compound; symmetry; case; theory; remark; result
tetragonal ZnAg5Mg; P4/mmm, No. 123; neutral Zn_Ag (11-fold site), vs. pure elements, 28 atoms/cell; r2SCAN meta-GGA; -; formation energy 0.10 eV
tetragonal Zn2CuTa(110); P4mm, No. 99; thickness t = 7.9 Å; HSE06 hybrid DFT; -; calculated band gap 0.00 eV
tetragonal In2Ba3O6; I4/mmm, No. 139; Zr_In, substitution level 1/6; HSE06 hybrid DFT; -; substitution energy -5.10 eV
rhombohedral SnAlS2; R-3m, No. 166; neutral C_i, vs. pure elements, 28 atoms/cell; r²SCAN+SOC; doubtful: it includes the strain energy of another functional's geometry; formation energy 2.84 eV